Calculated properties

tetragonal NaBrF₄ (I4/mcm) / DFT (PBE) / crystallographic density D_x 3.21 g/cm3 / decomposition energy ΔE_d (compound minus competing phases) -73 meV atom⁻¹ / cohesive energy 2.78 eV/atom
orthorhombic ordered Cs₀.₇₅K₀.₂₅Sn (Cmcm) / r2SCAN meta-GGA / crystallographic density D_x 3.68 g/cm3 / cohesive energy 2.34 eV/atom